Crystal	Case	Method	Remark	Result
θ-aluminum oxide	defect pair of interstitial hydrogen and magnesium replacing aluminum (H_i–Mg_Al), defect charge +1, S = 1/2, Al position (6 × O, d_avg = 1.93 Å), ~C1 point symmetry	r2SCAN on HSE06 geometries	HSE06, which gave the structure, may spread the hole too far	net spin magnetization summed over all Al sites -0.02 electrons; net spin magnetization summed over all H sites 0.00 electrons; net spin magnetization summed over all Mg sites 0.00 electrons; net spin magnetization summed over all O sites 1.02 electrons
w-aluminum nitride	defect pair of interstitial hydrogen and magnesium replacing aluminum (H_i–Mg_Al), q = +1, S = 1/2, approximate Cs symmetry	HSE06 hybrid DFT	-	net spin magnetization summed over all Al sites -0.01 electrons; net spin magnetization summed over all H sites 0.00 electrons; net spin magnetization summed over all Mg sites 0.02 electrons; net spin magnetization summed over all N sites 0.98 electrons